First-principles data

We ran r²SCAN+rVV10 on a surface Si atom (bonded to 4 O, and to N of the adsorbate; 1.5 Å below the adsorbate-free surface's top heavy atom) beside intact adsorbed trisilylamine on dehydrated a-SiO₂ (strained, exposed Si sites, 1.4 free OH nm⁻²) (adsorption density 0.69 nm⁻²) (remark: one small patch, and a learned potential made the glass; the surface is metastable, as it has a lower form; at best metastable, as a reacted form is lower) and found that its shortest bond length Si-O is 1.69 Å, its longest bond length Si-O is 1.75 Å and its bond length Si-N (to the adsorbate) is 1.90 Å.